DFT results

## gaseous GeCl2(OMe)⁻, singlet, anion of: dichloro(methoxo)germanium
ωB97X-D3(BJ) results
Ge-Cl distance (center to ligand): 2.336 Å
Ge-O distance: 1.825 Å
Cl-Ge-Cl angle: 96 degrees
Cl-Ge-O angle: 97 degrees

## a free-standing (-111) film of 8 cation layers cut from monoclinic (P21/c) Hf0.5Zr0.5O2, Hf and Zr in alternate planes, with 4 × (O replaced by 2 F) on each face per 44 Å² cell
LDA on r2SCAN+rVV10 geometries results
remark: not checked against measurements
surface energy (mean of both faces, relative to the crystal and free HF and H2O at 0 K): -1.19 J/m²
energy relative to the bulk monoclinic (P21/c) phase and free HF and H2O at 0 K: -204.3 meV per cation
energy change from the bare film (per O replaced by 2 F, taking up HF and giving off H2O, negative if favorable): -1.737 eV
magnitude of the difference between its faces' vacuum levels: 0.29 eV